DFT results

Calculations on the Zr_Al-Si_Al associate in Al1 N1 (charge 0, spin 1, about C1 symmetry, nucleus: N with 1 Si at 1.71 Å, 2 Al at 1.86 to 1.92 Å and 1 Zr at 2.18 Å, 2.18 Å from the atom with the most spin) with PBEsol on HSE06 geometries yield an isotropic ¹⁴N hyperfine coupling a of 2.36 MHz, an axial ¹⁴N hyperfine coupling b (A∥ = a + 2b) of 0.98 MHz and a net spin on the atom (in its Voronoi cell) of 0.092 electrons. Calculations on Au on Ga's site in wurtzite GaN (space group P63mc) (charge -1, spin 1/2, about C3v symmetry, nucleus: N with 4 Ga at 1.96 Å, 3.2 Å from the atom with the most spin) with PBEsol on HSE06 geometries yield an isotropic ¹⁴N hyperfine coupling a of 9.92 MHz, an axial ¹⁴N hyperfine coupling b (A∥ = a + 2b) of 0.72 MHz, a quadrupole coupling eQVzz/h of ¹⁴N of 0.09 MHz and a net spin on the atom (in its Voronoi cell) of 0.020 electrons. Calculations on the Hᵢ-O_N associate in cubic BN (charge +1, spin 1/2, about C3v symmetry, nucleus: N with 4 B at 1.54 to 1.57 Å, 4.54 Å from the atom with the most spin, mean of 3 alike) with HSE06 (remark: this charge is never the stable one) yield an isotropic ¹⁴N hyperfine coupling a of 3.50 MHz, an axial ¹⁴N hyperfine coupling b (A∥ = a + 2b) of 0.49 MHz, a quadrupole coupling eQVzz/h of ¹⁴N of -0.19 MHz, a field-gradient asymmetry η of 0.43, a net spin on the atom (in its Voronoi cell) of 0.008 electrons and a net s spin on the atom (in its PAW sphere) of 0.001 electrons.